First-principles data

When tetragonal MnGaSi in I4/mmm, no. 139 (-1% isotropic strain within the (001) plane) is calculated with HSE06 hybrid DFT, the calculated band gap is 0.00 eV. When orthorhombic In3AlSbN3 in Pmm2, no. 25 is calculated with HSE12+SOC, the calculated band gap is 0.00 eV. We ran PET-OMat-S (machine-learned potential) on trigonal Zr2VMo3N6 in P312, no. 149 and found that its shear modulus (Hill average) is 181.1 GPa, its Young's modulus (Hill average) is 449.1 GPa, its elastic constant C11 is 455.9 GPa, its elastic constant C12 is 168.5 GPa, its elastic constant C13 is 178.5 GPa and its elastic constant C33 is 663.9 GPa. We ran r2SCAN+rVV10+SOC on trigonal WMo2Se2Te4 in P3m1, no. 156 (+2% isotropic strain within the (0001) plane) and found that its calculated smallest direct gap is 0.319 eV. We ran PET-OMat-S (machine-learned potential) on orthorhombic BaSrZnSb2 in Cmc2_1, no. 36 and found that its lowest optical phonon at the zone centre (negative if imaginary) is 49.24 cm⁻¹, its mean lattice thermal conductivity at 300 K is 1.062 W/(m K) and its mean lattice thermal conductivity at 300 K with a single isotope of each element is 1.064 W/(m K). We ran r2SCAN meta-GGA on rhombohedral HgGa4P4Se in R3m, no. 160 (+0.75% isotropic strain within the (0001) plane) (remark: without LO-TO splitting) and found that its top optical phonon is 375 cm⁻¹. We ran r2SCAN meta-GGA on monoclinic Ba4Sr6PdPt in C2/m, no. 12 and found that its density of states within about 0.4 eV of the Fermi level is 0.959 states/eV per atom, its highest zone-centre vibration of the computed cell is 139.6 cm⁻¹ and its energy of mixing from Ba2Sr3Pd and Ba2Sr3Pt in the Immm structure is -0.892 meV/atom. We ran LDA+SOC on cubic FrAsN2 in Fd-3m, no. 227 and found that its longitudinal speed of sound in a polycrystal is 5.277 km/s, its transverse speed of sound in a polycrystal is 3.109 km/s and its elastic Debye temperature is 401.9 K.